crystal, system, theory, Wiberg bond order from Ga to the ligand's O on N, bond order between gallium and coordinated OH⁻ from Wiberg analysis, minimum Ga–water Wiberg bond order, maximum gallium–water bond order (Wiberg)
Ga(NH2OH)(OH)(H2O)4²⁺ (aq), "octahedral, singlet, ligand bound by 1 O on N, protonated at amine N; ligand, in any protonation state: hydroxylamine", ωB97M-V/SMD//B3LYP-D4 with no outer waters, 0.50, 0.62, 0.35, 0.36